{"formula": "Al", "sg": "Fm-3m, no. 225", "case": "vacancy-H pair (V_{Al}–H_{i})", "xc": "RPBE", "remark": "not checked against measurements", "ΔEf relative to the most stable H site [eV]": 0.31}
{"formula": "TiSi2", "sg": "Cmcm, no. 63", "case": "vacancy-H pair (V_{Ti}–H_{i})", "xc": "RPBE", "remark": "not checked against measurements", "formation energy relative to the most stable H site in the extreme Ti-rich limit, where a native defect has zero formation energy [eV]": 2.74, "formation energy relative to the most stable H site in the extreme Si-rich limit, where a native defect has zero formation energy [eV]": 0.00, "defect formation energy relative to the lowest-energy H site, with chemical potentials halfway between their extremes [eV]": 1.10}